Calculated properties

Crystal, Space group, Case, Functional, Remark, Result
cubic yttrium sesquioxide, Ia3̄, "iron substituting for yttrium, yttrium site having 6 oxygen neighbours, mean distance 2.28 Å, excess of spin-up over spin-down worth 5 μB at charge 0 and 4 μB at charge -1", HSE06, such values missed their lab check, emission width at 0 K (electron capture at charge 0) 0.61 eV
hydroxylated (0001) surface of α-Al₂O₃ with a bridging OH density of 15.3 nm⁻², -, "reaction O-AlBr2* + H2O → O-AlBr(OH)* + HBr (co-reactant's ligand exchange; following O-H* + AlBr3 → O-AlBr2* + HBr; the grafted Al is bonded to one O and two OH of the surface), cell cross-section 1.37 nm² parallel to the surface", RPBE//r2SCAN+rVV10, not checked against measurements; other bonds change too, "reaction energy (from the separated reactants to the separated products) 0.18 eV; reaction energy (from the separated reactants to the adsorbed products, before desorption) 0.03 eV; desorption energy of the gaseous product 0.15 eV"
one F atom replacing one O atom in amorphous In-Ga-Zn oxide (In:Ga:Zn atomic ratio 2:1:1), -, "local environment of the original O: Ga–O 1.86 and 1.88 Å, Zn–O 2.10 Å, In–O 2.14 Å", DD-PBE0, a learned potential made the glass; not checked against measurements; one site in one model; includes a lasting rearrangement of the glass, "Fermi level, counted upwards from the conduction band minimum, at which the ion takes two electrons and parts into a neutral O vacancy and a distant ion (charge +1) 0.34 eV"
Br-doped 2H-MoTe₂ (P63/mmc) with 1% of Te sites substituted (2.6×10²⁰ cm⁻³), -, "layered bulk, q = 0 dopants in a periodic supercell, cell fixed at the host r2SCAN+rVV10 lattice, dopant site m, spin-orbit coupling not included", TASK on r2SCAN+rVV10 geometries, "not checked against measurements; another form is close in energy, and other methods may prefer it", energy of the conduction valley at K relative to the band edge (undoped host) 0.026 eV; change on doping in the energy of the conduction valley at K relative to the band edge -0.005 eV; depth of the valence valley at K below the valence band edge (undoped host) 0.038 eV; change on doping in the depth of the valence valley at K below the valence band edge -0.004 eV
Ru(dmpd)2 adsorbed on Ru(0001) precovered with 7.5 O per nm², -, "1.59 nm² cell, dmpd: 2,4-dimethylpentadienyl", r2SCAN+rVV10//rev-vdW-DF2, the same calculation in rev-vdW-DF2 missed its lab check on clean surfaces, change in adsorption energy from the clean surface (positive if weaker) 0.51 eV
monoclinic zirconium(IV) oxide, -, "beryllium substituting for zirconium, charge 0, atom: Zr with 7 O at 2.04 to 2.29 Å and 1 Be at 2.79 Å, 2.8 Å from the defect", PBEsol ΔSCF on r2SCAN geometries, "such values missed their lab check, which had only other elements; metastable, as the same atoms form a lower defect", core-level Zr 3d binding-energy shift (relative to the perfect crystal) -0.04 eV
first intermediate in H₃PO₄-induced Ga–P bond rupture in water for a Ga(OH)₂(H₂O)–PH₂ cluster representing GaP, -, "6 further explicit waters, etchant at 1 mol/L, a path on which the metal first binds the new group; at this point: with the bond whole and a new group other than water on the metal", B3LYP-D4/C-PCM, -, Ga-P distance (bond to the leaving group) 2.328 Å
amorphous In-Ga oxide (In:Ga = 1:1), -, "In atom (bonded to 5 O at 2.05 to 2.16 Å), defect-free, quenched sample 8", r²SCAN, "such values missed their lab check, which had only other elements; a learned potential made the glass", quadrupole coupling C_Q of ¹¹⁵In 267 MHz; field-gradient asymmetry η 0.23
iridium monosilicide, Pnma, "tin diffusing by the vacancy mechanism, substitutional on the Si site, paired with a Si vacancy, b < a < c setting, chemical potentials limited by the elemental phases or spontaneous vacancy formation, competing compounds neglected", RPBE on r2SCAN geometries, the same calculation in r2SCAN missed its lab check; an upper bound; diffusion in real samples may be far faster, activation energy of diffusion with equilibrium vacancies (Ir-rich) 2.89 eV; activation energy of diffusion with equilibrium vacancies (Si-rich) 4.21 eV
polar orthorhombic (Pca21) HfO2 with uncompensated vacancies on 3.12% of the O sites, -, "(111) film at +2% biaxial strain, Hf32O62 cell, uniform polarization reversal with the polar and spacer layers swapping roles", r2SCAN+rVV10, not checked against measurements, "energy of the reversed state relative to the start, with the dopants left in place 16.8 meV per formula unit; spontaneous polarization (half the charge switched along c) 49.1 μC/cm²; spontaneous polarization (normal to the film) 28.1 μC/cm²"
fluorinated (1̄11) facet of m-HfO₂ (θ_F = 18.3 nm⁻²), -, "C atom (bonded to 3 H and Al; one of 2 alike) of intact adsorbed AlMe3, coverage = 0.76/nm2", PBEsol ΔSCF on r2SCAN+rVV10 geometries, "its lab check passed, but had no case like this; the surface is metastable, as it has a lower form; partly dissociated, with a bond stretched by over 18%; at best metastable, as a reacted form is lower; a bond of the surface opens", "core-level C 1s binding energy (from the vacuum level of the adsorbate-free surface, calibrated to one measured line) 289.71 eV"
amorphous 1:1:2 indium-gallium-zinc oxide, -, "Zn atom (bonded to 4 O; to 5 O without the defect; 3.64 Å from the defect) at an O vacancy with one H 3.7 Å away (charge -1; as H on metal; the missing O was bonded to 2 Ga and 1 Zn; the metals nearest to the vacant site are Zn at 1.4 Å, In at 1.9 Å, Zn at 2.3 Å, Ga at 3.0 Å and Zn at 3.3 Å)", r²SCAN, "not checked against measurements; a learned potential made the glass; metals trap two of the electrons, and in HSE06 such forms are almost never as stable as charge +1; without the cell's charged background, about 0.2 eV higher per unit of positive charge; with the core hole its sign may differ", initial-state Zn 1s binding-energy shift (relative to its element's mean in the defect-free film) 0.05 eV; initial-state Zn 1s binding-energy shift (relative to the same atom without the defect) 0.17 eV
amorphous indium-zinc oxide (1:2 In:Zn), -, "O atom (neighbours Zn at 1.99 Å (which has 4 O), Zn at 2.07 Å (4 O), In at 2.10 Å (5 O), In at 2.11 Å (5 O)), pristine structure from quench run 6", HSE06 ΔSCF on r2SCAN geometries, not checked against measurements; a learned potential made the glass, core-level O 1s binding-energy shift (relative to its element's mean in the defect-free film) 0.29 eV
amorphous HfOF₂ model, -, "top Hf atom (originally bonded to 6 F) carrying 1 H (the surface has 1 F fewer), simulation cell with a 1.39 nm² cross-section parallel to the surface", r2SCAN+rVV10, one site of one small amorphous model, Bader charge of the Hf atom 2.83 e; outward displacement of the Hf atom -0.10 Å; length of the Hf atom's shortest bond to the surface 2.01 Å; number of the Hf atom's remaining bonds to the surface 4
amorphous indium-gallium oxide (2:1 In:Ga), -, "In atom (bonded to 7 O; 3.90 Å from the defect) at an O vacancy (charge 0; the missing O was bonded to 4 In; nearest metals In at 1.8 Å, In at 1.9 Å, In at 2.4 Å, In at 2.5 Å and Ga at 3.5 Å)", LAK on r2SCAN geometries, "such values missed their lab check, which had only other elements; a learned potential made the glass", quadrupole coupling C_Q of ¹¹⁵In -243 MHz
cubic diamond (carbon), -, "platinum substitutional, charge -2, spin 1, about C3v symmetry, nucleus: Pt with 7 C at 1.89 to 2.52 Å, part of the defect and with the most spin", DD-PBE0 on HSE06 geometries, "transition-metal guests' couplings missed their lab check; the ground state is unsure; the orbital term is left out, and may be large", axial ¹⁹⁵Pt hyperfine coupling b (A∥ = a + 2b) -226 MHz